Simulation summary

| Formula | Symmetry | Case | Functional | Remark | ²⁷Al Fermi contact coupling A_iso [MHz] | ²⁷Al anisotropic hyperfine constant b (A∥ = a + 2b) [MHz] |
|---|---|---|---|---|---|---|
| w-aluminium nitride | - | Ti_Al–Zn_Al, charge -1, spin 1/2, about Cs symmetry, nucleus: Al with 4 N at 1.87 to 1.91 Å, 3.19 Å from the atom with the most spin, mean of 2 alike | DD-PBE0 on HSE06 geometries | the isotropic part lacks core polarization | 9.60 | 0.94 |
| alpha-aluminum(III) oxide | No. 167 | Zn_Al–Vac_Al, charge -2, spin 1, about C1 symmetry, nucleus: Al with 6 O at 1.83 to 1.96 Å, 4.66 Å from the atom with the most spin | HSE06 hybrid DFT | the isotropic part lacks core polarization | -10.2 | 0.66 |